First-principles data

When an isolated neutral S–Rb atom pair (lowest electronic state found, relative to the separate atoms) is calculated with scalar-relativistic ωB97M-V (remark: not checked against measurements), the interatomic potential at 0.5 Å is 1178.6 eV, the interatomic potential at 0.6 Å is 664.9 eV, the interatomic potential at 0.7 Å is 410.9 eV, the interatomic potential at 0.8 Å is 271.0 eV, the interatomic potential at 0.9 Å is 182.4 eV and the interatomic potential at 1 Å is 122.5 eV.
We ran r²SCAN on interstitial N at the Σ5 (210)[001] symmetric tilt grain boundary in L12 Al3Sc (one solute atom per 1.12 nm²) (remark: not checked against measurements) and found that its Rice-Wang change in work of separation per solute atom, solute at its most stable site on either fracture surface (negative if embrittling) is -0.65 eV, its change in ideal work of separation per area, solute in its most stable free-surface site on either side is -0.09 J/m^2 and its surface binding energy of the solute with respect to an interstitial site in bulk Al3Sc, most stable site on either fracture surface, negative for binding is -1.40 eV.
We ran LDA on wurtzite ZnO with 4.17% Li and 4.17% Al on the cation sublattice (stress-free, one quasi-random Zn44Li2Al2O48 cell) (remark: not checked against measurements) and found that its lattice constant a is 3.177 Å and its c lattice parameter is 5.130 Å.
We ran ωB97M-V//r²SCAN+rVV10 on BuSH adsorbed on amorphous SiO2 with 4.1 F per nm² (coverage 0.69 per nm², intact) (remark: not checked against measurements; one small patch, and a learned potential made the glass; the surface is metastable, as it has a lower form) and found that its E_ads (negative for stable adsorption) is -0.72 eV.
We ran r²SCAN-D4//ωB97X-D3(BJ) on the gas-phase dissociative ionization e⁻ + WCl5(OEt) → WCl5⁺ + OEt + 2 e⁻ (remark: not checked against measurements; a structure keeps a stray imaginary mode) and found that its thermodynamic threshold energy at 0 K is 11.28 eV.
We ran binary-encounter-Bethe (BEB) theory on Hartree-Fock orbitals with an ωB97M-V threshold on gaseous Al(SiCl3)Cl2 (name: dichloro(trichlorosilyl)aluminium) (remark: not checked against measurements) and found that its electron-impact ionisation rate coefficient for Maxwellian electrons at kT = 2 eV is 2.7e-16 m³/s, its electron-impact ionisation rate coefficient for Maxwellian electrons at kT = 3 eV is 2.9e-15 m³/s, its electron-impact ionisation rate coefficient for Maxwellian electrons at kT = 5 eV is 2.3e-14 m³/s and its electron-impact ionisation rate coefficient for Maxwellian electrons at kT = 10 eV is 1.3e-13 m³/s.
When the reaction HfCl4 → HfCl3* + Cl* at a full inhibitor layer of acetic acid (bound by AcOH → C2H3O2* + ½ H2; 7.6 per nm²), less one molecule per cell, on bare Ru(0001) (1.57 nm² cell, gas at 10 Pa) is calculated with transition-state theory on optB88-vdW//r²SCAN+rVV10 (remark: not checked against measurements; the inhibitors move aside, over an unknown barrier; the product can fall back, so it assumes a further step that takes 1 s; with estimated vibrations), the base-10 logarithm of the per-site net rate in s⁻¹ at 150 °C, assuming no competing reactions is 0.8, the base-10 logarithm of the per-site net rate in s⁻¹ at 250 °C, assuming no competing reactions is 0.4 and the base-10 logarithm of the per-site net rate in s⁻¹ at 350 °C, assuming no competing reactions is -1.4.
We ran rev-vdW-DF2 on H diffusion into the Ir(100) surface (1.7 H atoms/nm², from its most stable site up to 2.15 Å deep to that 2.15 to 4.3 Å deep) (remark: the real surface reconstructs, unlike this one) and found that its overall activation energy (no ZPE) is 0.28 eV, its barrier zero-point correction ΔZPE is 0.08 eV and its rate prefactor ν at 300 °C is 5.8e+12 s⁻¹.
We ran HSE06 on r²SCAN geometries on an O atom (neighbours Ga at 1.86 Å (which has 4 O), Zn at 1.90 Å (4 O), In at 2.10 Å (4 O); 2.7 Å from the defect) at an O vacancy (charge +1; the missing O was bonded to 2 In and 1 Zn; nearest metals Zn at 1.9 Å, In at 2.2 Å, In at 2.5 Å, Zn at 2.8 Å and Zn at 3.1 Å) in amorphous InGaZnO4 (cooled at 270 K/ps) (remark: a learned potential made the glass; this form is never the stable one in HSE06) and found that its site-projected s spin magnetisation (PAW sphere) is 0.008 electrons and its p contribution to the atom's net spin in its projector augmented-wave (PAW) sphere is 0.054 electrons.
We ran HSE06-D3(BJ)//r²SCAN+rVV10 with a CCSD(T) cluster correction on the etch step (*Si)2(*SiF)Si• + HBr(g) → (*Si)2(*SiF)SiBr + H(g) (the dangling bond taking Br from HBr) on Si(100)(2×1)-F, one F atop each dimer atom (1.18 nm² cell) (remark: this method missed its lab check on barriers; semilocal DFT tends to lower or remove radicals' barriers) and found that its barrier height measured from the adsorbed state is 0.83 eV, its ETS relative to the separated reactants is 0.54 eV, its activation energy of the reverse reaction, measured from the adsorbed products is 0.25 eV and its effective barrier including desorption, defined as the largest rise from any state to a later state is 0.83 eV.
We ran r²SCAN+rVV10//rev-vdW-DF2 on AlH(CH3)I(ads) → AlH(CH3)(ads) + I(ads) on Al-terminated Al3Ta(110) (remark: the same calculation in rev-vdW-DF2 missed its lab check) and found that its activation energy (Ea) relative to the adsorbed reactant state is 0.39 eV and its transition-state energy relative to the gas-phase reactant is -1.94 eV.
When the aqueous cleavage of the Si-O bond of Si(OSiH3)2(CH3)-OSiH3 (a cluster model of a low-k organosilicate) by acetic acid (3 further explicit waters, etchant at 1 mol/L, direct path with no adduct) is calculated with ωB97M-V/SMD//B3LYP-D4 (remark: this method missed its lab check), the electronic energy ΔE of the prereaction complex referenced to the free reactants is -39.5 kJ mol⁻¹, the electronic energy of the transition state relative to the separated reactants (Si-O forms, Si-O breaks and 4 H transfers) is 34.5 kJ/mol and the product complex (PC) electronic energy relative to infinitely separated reactants is -4.8 kJ mol⁻¹.
When a P4mm BaTiO3(001) ferroelectric capacitor with RuO2-terminated SrRuO3(001) top and bottom electrodes in short circuit (21 cation planes thick, ending in BaO, cubic perovskite SrRuO3 strained to fit the film, abrupt single-domain model) is calculated with r²SCAN+rVV10 (remark: not checked against measurements; sensitive to spin; a band edge is near the Fermi level in r2SCAN+rVV10, so carriers may spill into the film), the electric displacement field (D) at the film midplane is 23.8 μC/cm2.
We ran HSE06 on r²SCAN geometries on the (111) coherent twin boundary in germanium (Ge) [Fd-3m] (with 10×10²⁰ free electrons per cm³) (remark: not checked against measurements; the cell has little or no gap) and found that its planar fault energy is 18.4 mJ/m².
We ran RPBE//rev-vdW-DF2 on the elementary step CHCHCC* → CHCHC* + C* on the Mo/N termination of β-Mo2N(001) (remark: a much lower path may exist) and found that its activation energy (Ea) relative to the adsorbed reactant state is 1.32 eV.
When gaseous PtO2⁺ (doublet, cation of: platinum dioxide) is calculated with ωB97X-D3(BJ), the zero-point energy EZP is 0.106 eV.
We ran ωB97M-V//ωB97X-D3(BJ) on gaseous Ti(SH)2⁻ (anion of: bis(sulfanyl)titanium) (remark: a ground state's spin is unsure) and found that its spin multiplicity of the ground state is 2.
When tetragonal Hf0.5Zr0.5O2 in P42/nmc with Y at 3.12% and Ga at 3.12% of the cation sites and O vacancies at 1.56% of the O sites for charge neutrality (stress-free, one quasi-random Hf15Zr15YGaO63 cell) is calculated with r²SCAN+rVV10 (remark: not checked against measurements), the smallest pseudocubic lattice constant is 5.074 Å, the length of the middle pseudocubic axis is 5.079 Å and the longest pseudocubic lattice constant is 5.185 Å.
When interstitial C next to interstitial O in 4H-SiC [P63mc] (4H polytype, charge +1, spin 1/2, about Cs symmetry, nucleus: Si with 4 C at 1.85 to 1.89 Å, 2.46 Å from the atom with the most spin, mean of 2 alike) is calculated with HSE06 (remark: the isotropic part lacks core polarization), the smallest-magnitude principal value of the ²⁹Si hyperfine tensor is -32.9 MHz, the intermediate-magnitude principal value of the ²⁹Si hyperfine tensor is -34.0 MHz and the silicon-29 hyperfine interaction along the principal axis of strongest coupling is -45.9 MHz.
We ran HSE06 on r²SCAN geometries on SnO2 (P42/mnm) with Ta on 3.12% of the Sn sites (8.6×10²⁰ cm⁻³) (periodic array of neutral dopants, at the undoped r2SCAN lattice, no spin-orbit coupling) (remark: this method missed its lab check) and found that its c-axis electron conductivity mass of the pristine host under equivalent rigid-band n-type doping is 0.316 m0 and its Drude effective mass transverse to the c axis of the dopant-free host with the same number of electrons in rigid bands is 0.389 m0.
When an O atom (bonded to 1 In and 3 Zn; 3.28 Å from the defect) at an O vacancy (charge 0; the missing O was bonded to 1 Ga and 3 Zn; nearest metals Zn at 1.4 Å, Zn at 1.6 Å, Zn at 2.0 Å, Ga at 2.5 Å and Zn at 2.9 Å) in In-Ga-Zn oxide (amorphous, 1:3:6 metal atomic ratio) is calculated with LAK on r²SCAN geometries (remark: such values missed their lab check; a learned potential made the glass), the nuclear quadrupole coupling constant C_Q of ¹⁷O is 1.93 MHz.
We ran r²SCAN+rVV10 on an isolated slab with 6 metal-atom layers built from bulk antipolar Pbca HfO2 in the (001) orientation (indexed on a 10.0 × 5.2 × 5.0 Å cell, with 5 H2O taken up on each face per 52 Å² cell) (remark: this method missed its lab check) and found that its γ_surf (mean of both faces, relative to the crystal and free H2O at 0 K) is -0.2 J/m^2 and its mean H2O uptake energy per molecule, relative to the adsorbate-free film (negative if downhill) is -1.554 eV.
We ran ωB97M-V//ωB97X-D3(BJ) on gaseous SiHEt (name: ethylhydridosilicon) and found that its adiabatic electron affinity is 0.67 eV.
When an isolated pair of neutral Ne and As atoms (lowest electronic state found, head-on collision, by centre-of-mass energy) is calculated with scalar-relativistic MP2 (remark: not checked against measurements), the r_min at 1000 eV is 0.4351 Å and the r_min at 3000 eV is 0.2854 Å.